Computed values

Calculations on a neutral Zn vacancy (next to 2 Pd and 10 Zn) in PdZn5 in P-62m (36-atom cell, Pd-rich) with MACE-MPA-0 (machine-learned potential) yield a formation energy of 0.3 eV.